Crystal, Symmetry, Case, Functional, Result
HfScTa2Ga2, Imma, -, r²SCAN, mean density of states in a window of roughly ±0.4 eV centred on E_F 0.682 states/eV per atom; Γ-point frequency of the computational cell's topmost phonon branch 236.3 cm⁻¹
ScZn3InO6, R3m, -, r²SCAN, formation energy from the elements -2.12 eV per atom
AgSO4, P-1, "+3% biaxial strain in the (010) plane, other dimensions held", PET-OMAD-S (machine-learned potential), elastic strain energy 4.177 meV/atom; mean in-plane stress σ_∥ (positive = tensile) 1.511 GPa
HfPdNiCu, Pmmm, -, LDA (VWN), mean density of states in a window of roughly ±0.2 eV centred on E_F 0.824 states/eV per atom; mean Fermi velocity ⟨v_F⟩ 2.768 10⁵ m/s
B2NP, I-42d, -, r²SCAN, calculated band-gap energy 2.71 eV
ScZrRuPt, F-43m, +1% biaxial strain in the (001) plane, BLYP, cell volume per atom 18.5 Å³ per atom
In3Ga2N5, Imm2, -, PET-MAD-S 1.6 (machine-learned potential), formation energy from the elements -0.30 eV per atom
Pb4SSe2Te, Cmmm, -, HSE06, calculated min. direct gap 0.713 eV